DFT-LDA gives monoclinic MgAg8In2 (C2/m) a density of states within about 0.4 eV of the Fermi level of 0.281 states/eV per atom.
DFT-LDA predicts that SnS2 (Fm-3m) has a density of states within about 0.4 eV of the Fermi level of 0.928 states/eV per atom.
DFT (PBEsol) predicts that rhombohedral Co3PdNi4 (R3m) has a density of states within about 0.4 eV of the Fermi level of 1.248 states/eV per atom, a spin polarisation near the Fermi level of -63.10 % and a largest spin moment on one atom of 1.803 μB.
r²SCAN+SOC predicts that monoclinic BaIr2Ga5 (C2/m) has a density of states within about 0.4 eV of the Fermi level of 0.425 states/eV per atom.
HSE06 hybrid DFT predicts that a neutral phosphorus vacancy (V_P) in rock-salt ScP (Fm-3m) (calculated in a cell of 32 atoms) has a density of states within about 0.4 eV of the Fermi level of 0.157 states/eV per atom.
HSE12s predicts that CaAg5F8 (I-4) has a density of states within about 0.4 eV of the Fermi level of 0.220 states/eV per atom.
r2SCAN meta-GGA predicts that tetragonal Co8Ni (I4/mmm) has a density of states within about 0.4 eV of the Fermi level of 0.824 states/eV per atom, a spin polarisation near the Fermi level of -67.22 % and a largest spin moment on one atom of 1.953 μB.
HSE06 hybrid DFT gives tantalum incorporated on the niobium sublattice (Ta_Nb) in hexagonal YNbN2 (P63/mmc) (site fraction 1/8) (remark: doubtful: the average over energy may be far from the value at the Fermi level itself, and can even change the other way) a density of states within about 0.4 eV of the Fermi level of 0.010 states/eV per atom.
r2SCAN meta-GGA predicts that a neutral iridium antisite on the silicon site (Ir_Si) in tetragonal SrIr2Si2 (I4/mmm) (calculated in a cell of 45 atoms) has a density of states within about 0.4 eV of the Fermi level of 0.341 states/eV per atom.
HSE03 predicts that S substituting for N in Ca2PtAuN (P4/mmm) (1 in 8) has a density of states within about 0.4 eV of the Fermi level of 0.350 states/eV per atom.
vdW-DF3-opt2 gives MoSi2-type Ti2Pd (I4/mmm) a density of states within about 0.4 eV of the Fermi level of 0.791 states/eV per atom.
r2SCAN meta-GGA predicts that rhombohedral NiSe (R-3m) has a density of states within about 0.4 eV of the Fermi level of 0.739 states/eV per atom.
GAM gives Fe6CoNi (P4/mmm) a density of states within about 0.4 eV of the Fermi level of 0.665 states/eV per atom, a spin polarisation near the Fermi level of -59.20 %, a largest spin moment on one atom of 2.800 μB, a magnetocrystalline anisotropy (positive for an easy axis) of -0.008 meV/atom, a magnetocrystalline anisotropy per volume (positive for an easy axis) of -0.112 MJ/m³ and an orbital moment of the most magnetic element of 0.051 μB.
r²SCAN-L gives a neutral gallium antisite on the hafnium site (Ga_Hf) in rhombohedral Hf2Mn3Ga (R-3m) (calculated in a cell of 24 atoms) a density of states within about 0.4 eV of the Fermi level of 0.983 states/eV per atom.
BLYP gives SrLaCu2As2 (P-3m1) a density of states within about 0.4 eV of the Fermi level of 0.336 states/eV per atom.
OFR2 gives hexagonal Mg15Si (P-6m2) a density of states within about 0.4 eV of the Fermi level of 0.397 states/eV per atom.
DFT (PBEsol) predicts that hafnium incorporated on the tin sublattice (Hf_Sn) in NiAs-type PtSn (P63/mmc) (site fraction 1/16) has a density of states within about 0.4 eV of the Fermi level of 0.353 states/eV per atom.
r2SCAN meta-GGA predicts that Sb substituting for S (site 1 of 4) in Nb2MoVS8 (P-6m2) (12.5% Sb) has a density of states within about 0.4 eV of the Fermi level of 0.300 states/eV per atom, a spin polarisation near the Fermi level of -25.41 %, a net spin moment of the cell of 1.734 μB and a largest spin moment on one atom of 0.973 μB.
LAK predicts that monoclinic Ba2Pt2Ga2SnPbGe2 (C2) has a density of states within about 0.4 eV of the Fermi level of 0.355 states/eV per atom.
HSE06 hybrid DFT predicts that a neutral gold antisite on the platinum site (Au_Pt) in cubic PtAu7 (Fm-3m) (calculated in a cell of 32 atoms) has a density of states within about 0.4 eV of the Fermi level of 0.215 states/eV per atom.
HSE06 hybrid DFT gives a neutral Pt-on-Cu antisite (next to 3 Al, 6 Cu and 3 Pt) in PtCu3Al (R3m) (35-atom cell) a density of states within about 0.4 eV of the Fermi level of 0.312 states/eV per atom.
vdW-DF3-opt2 gives indium incorporated on the gold sublattice (In_Au) (site 1 of 3) in tetragonal BaAu3Ge (P4/nmm) (x_In = 16.7%) a density of states within about 0.4 eV of the Fermi level of 0.433 states/eV per atom.
AM05 gives a neutral Co vacancy in ScCoCuSn (F-43m) (32-atom cell) a density of states within about 0.4 eV of the Fermi level of 0.701 states/eV per atom.
HSE06 hybrid DFT gives zirconium incorporated on the vanadium sublattice (Zr_V) in L10 VRh (site fraction 1/16) a density of states within about 0.4 eV of the Fermi level of 0.738 states/eV per atom.
r2SCAN meta-GGA predicts that cubic VMnRuZn (F-43m) (remark: doubtful) has a density of states within about 0.4 eV of the Fermi level of 0.622 states/eV per atom, a spin polarisation near the Fermi level of -42.51 % and a largest spin moment on one atom of 3.329 μB.
HSE06 hybrid DFT gives orthorhombic Nb4CoNi5Al2 (Amm2) a density of states within about 0.4 eV of the Fermi level of 0.851 states/eV per atom.
BEEF-vdW gives cubic K2HfNbO6 (Fm-3m) a density of states within about 0.4 eV of the Fermi level of 0.492 states/eV per atom.
OFR2 predicts that zinc incorporated on the silver sublattice (Zn_Ag) in orthorhombic Ni2AgIn3 (Cmmm) (site fraction 1/6) has a density of states within about 0.4 eV of the Fermi level of 0.454 states/eV per atom.
r2SCAN meta-GGA predicts that zinc incorporated on the copper sublattice (Zn_Cu) in monoclinic AgCu2O4 (C2/c) (site fraction 1/8) has a density of states within about 0.4 eV of the Fermi level of 0.351 states/eV per atom.
optB88-vdW predicts that a neutral copper vacancy (V_Cu) in tetragonal TlCuF3 (I4/mcm) (calculated in a cell of 30 atoms) (remark: doubtful: the average over energy may be far from the value at the Fermi level itself, and can even change the other way) has a density of states within about 0.4 eV of the Fermi level of 0.314 states/eV per atom.
r2SCAN meta-GGA gives cadmium incorporated on the manganese sublattice (Cd_Mn) in tetragonal CuMnTe2 (P-4m2) (x_Cd = 25%) a density of states within about 0.4 eV of the Fermi level of 0.541 states/eV per atom, a spin polarisation near the Fermi level of 37.42 % and a largest spin moment on one atom of 4.345 μB.
DFT-LDA predicts that tetragonal BaCaMgAu2 (I-4m2) has a density of states within about 0.4 eV of the Fermi level of 0.619 states/eV per atom.